DFT results

We ran DFT-PBEsol on CsO (Immm) (+2.4% biaxial strain in the (001) plane, other dimensions held) and found that its strain energy per atom is 4.301 meV/atom and its average in-plane stress (σxx + σyy)/2 (tensile > 0) is 1.259 GPa.
When trigonal Cu1 Ga2 (P-3m1, #164) (on the lattice of Al2Cu) is calculated with DFT-PBEsol, the computed E_gap is 0.00 eV.
When LiPd (P-6m2) is calculated with DFT-r2SCAN, the lowest zone-center optical phonon frequency (negative if imaginary) is 190.5 cm⁻¹, the phonon resistivity ρph perpendicular to c at T = 300 K is 2.304 micro-ohm cm, the c-axis resistivity due to electron-phonon scattering at 300 K is 9.590 micro-ohm cm, the electron-phonon coupling strength λ is 0.113 and the electron mean free path at 300 K is 40.86 nm.
When cubic O1 S1 Sn1 (P2₁3, #198) is calculated with DFT (LDA) (remark: doubtful: the gap is so narrow that the bands may be inverted), the average electron effective mass is 0.07 m₀.
When cubic Cs1 K2 P1 (Fm-3m, #225) is calculated with DFT-PBEsol (remark: without LO-TO splitting), the highest phonon wavenumber at q = 0 (without LO–TO splitting) is 124 cm⁻¹.
When tetragonal N2 Sr2 Zn1 (I4/mmm, #139) is calculated with HSE06@PBE, the computed minimum direct energy gap is 1.693 eV.
When tetragonal calcium acetylide (CaC₂) (I4/mmm, #139) (+2.4% biaxial strain in the (100) plane) is calculated with optB88-vdW, the computed E_gap is 1.42 eV.
When CuIr3 (Pm-3m) is calculated with PET-OMAD-S (machine-learned potential), the Voigt–Reuss–Hill shear modulus is 117.9 GPa, the VRH-averaged elastic modulus E is 312.3 GPa, the frequency of the highest optical mode at Γ in the computed cell is 198.8 cm⁻¹, the mixing energy relative to Ir and Cu in the Fm-3m structure is 198.0 meV/atom, the Poisson's ratio (Hill) is 0.325 and the longitudinal sound velocity vl (polycrystalline) is 4.813 km/s.
We ran DFT (LDA) on MoVC2 (R-3m) and found that its mean density of states in a window of roughly ±0.2 eV centred on EF is 0.573 states/eV per atom and its average band velocity magnitude at EF is 5.075 10⁵ m/s.
When zinc-blende ZnO (+1.5% biaxial strain in the (001) plane) is calculated with SCAN, the strain energy per atom is 2.176 meV/atom and the average in-plane stress (σxx + σyy)/2 (tensile > 0) is 1.745 GPa.
We ran DFT (LDA) on tetragonal Co2 Hf1 Si2 (I4/mmm, #139) and found that its cell volume per atom is 12.7 A^3/atom.
When trigonal C2 Hf2 N1 Zr1 (P-3m1, #164) is calculated with SevenNet-l3i5 (machine-learned potential), the cell volume per atom is 12.5 A^3/atom.